First-principles data

DFT-r2SCAN run on ordered TiGe₀.₂₅Si₀.₇₅ in P2₁/m finished: net moment = 0.00 μB per atom
r2SCAN, for the best-conducting or the mean polarisation run on Zr4Pd2O in Fd-3m (remark: above a zero of ε1 at 0.44 eV that is too damped to count) finished: energy of the lowest plasmon for the best-conducting or the mean polarisation = 14.62 eV
DFT-r2SCAN run on Sc5GeTe4 in I4/m, (310) surface finished: surface energy = 0.49 J/m²
r2SCAN+U run on olivine MnFeSiO₄, temperature: 300 (remark: without scattering by spins) finished: lattice thermal conductivity in its best direction at 300 K by the Boltzmann equation in r2SCAN+U = 4.43 W/(m K), mean lattice thermal conductivity with one isotope of each element at 300 K by the Boltzmann equation in r2SCAN+U = 3.63 W/(m K), lattice thermal conductivity along a at 300 K by the Boltzmann equation in r2SCAN+U = 2.22 W/(m K), lattice thermal conductivity along b at 300 K by the Boltzmann equation in r2SCAN+U = 4.43 W/(m K), lattice thermal conductivity along c at 300 K by the Boltzmann equation in r2SCAN+U = 4.17 W/(m K)
r2SCAN, with independent particles run on Sb2 Sn4 Zr3 in C222 finished: film's extinction coefficient k at 365 nm = 2.99, film's refractive index n at 365 nm = 2.70
a fit to the RPA's screening (on r2SCAN's bands) run on Cu2 Ge1 Mg1 Se4 in I4̄2m finished: inverse range of the screening = 1.19 Å⁻¹
DFT-r2SCAN run on In5 La1 Rh1 in P4/mmm finished: energy of formation = -0.58 eV per atom
DFT-r2SCAN run on copper thiophosphate in Pmn2₁ finished: electron-phonon coupling λ with 0.05 holes per atom in r2SCAN = 0.162, logarithmic mean energy of the phonons that couple with 0.05 holes per atom in r2SCAN = 20.1 meV, superconducting temperature by anisotropic theory with 0.05 holes per atom in r2SCAN = 0.0 K, superconducting temperature with 0.05 holes per atom in r2SCAN = 0.0 K
DFT-r2SCAN run on As1 Be2 Ge2 P3 in C2 finished: shear modulus = 68 GPa, Young's modulus = 161 GPa
derived from AMSET without the carriers' screening of phonons (r2SCAN's bands fitted to HSE06's, with spin-orbit coupling), and from the phonons' Boltzmann equation (r2SCAN) run on Al2GeS in I-42d finished: peak figure of merit with holes at 600 K for the lattice scaled from 300 K = 0.221
r2SCAN+U run on Mn1 Ni1 O6 Sb2 in C2/c finished: bulk modulus = 94 GPa
DFT-r2SCAN run on B1 K1 Mg1 O3(1 1 0) surface in P2₁3 finished: surface energy = 0.77 J/m²
Boltzmann equation in r2SCAN, with Ag's mass set to 197 run on chalcopyrite silver indium telluride, temperature: 300, grain: 20, mass of: Ag, mass: 197.0 finished: mean lattice thermal conductivity at 300 K by the Boltzmann equation in r2SCAN, with one element's mass changed = 1.28 W/(m K), lattice thermal conductivity in its best direction at 300 K by the Boltzmann equation in r2SCAN, with one element's mass changed = 1.36 W/(m K), lattice thermal conductivity in its worst direction at 300 K by the Boltzmann equation in r2SCAN, with one element's mass changed = 1.24 W/(m K), ratio of the best direction's lattice thermal conductivity to the worst's at 300 K by the Boltzmann equation in r2SCAN, with one element's mass changed = 1.10, mean lattice thermal conductivity with one isotope of each element at 300 K by the Boltzmann equation in r2SCAN, with one element's mass changed = 1.29 W/(m K), mean width of the phonons, as a share of their frequency, at 300 K by the Boltzmann equation in r2SCAN, with one element's mass changed = 4.16 %
DFT-r2SCAN run on C4 O3 Zr8 in C2/m finished: spread of the superconducting gap over the Fermi surface in r2SCAN = 37 %, coherence length without defects in r2SCAN = 105 nm, London penetration depth without defects in r2SCAN = 74 nm, product of λ and the phonons' mean square energy in r2SCAN = 842 meV², logarithmic mean energy of the phonons that couple = 30.7 meV
r2SCAN+rVV10 run on CsTlTe5 in Cmcm, (010) surface finished: surface energy = 0.21 J/m²
DFT-r2SCAN run on Al1 Li1 O4 Ti1(0 0 1) surface in Imma finished: surface energy = 1.29 J/m²
DD-RSH-CAM with spin-orbit coupling run on YBiSn2O7 in Imma finished: computed band gap = 4.48 eV
DFT-PBEsol run on Ca1 Nb1 O3(1 0 1) surface in Pnma finished: surface energy = 1.29 J/m²
DFT-r2SCAN run on C1 Ni6 Zn2 in P4/mmm finished: density = 8.60 g/cm³, energy above competing phases = 63 meV/atom, cohesive energy = 4.36 eV/atom, states at Fermi level = 0.18 per eV per atom
DFT-r2SCAN run on Co1 P1 Ta1 in Pnma finished: volume = 12.5 Å³ per atom
strained cells' levels (r2SCAN, without spin-orbit coupling) run on Pd3 Se8 Ta2 in Pbam finished: holes' deformation potential = 1.6 eV
G₀W₀@r2SCAN, with spin-orbit coupling where it matters, averaged at 300 K, over all directions run on tetragonal perovskite strontium hafnate finished: mean hole mass by G0W0 = 1.97 mₑ
DFT-r2SCAN run on Cd1 Sn1 Tb1(112̄8) surface in P6₃/mmc finished: work function = 4.04 eV
DFT-r2SCAN run on C6 Nb1 Ta5 in C2/m finished: volume = 11.1 Å³ per atom